Calculated properties

triclinic Na4MoN2SO (space group P1) | GAM (remark: doubtful: it includes the strain energy of another functional's geometry) | formation energy referenced to the P-1 phases of Na4MoN2O2 and Na4MoN2S2 7.089 meV/atom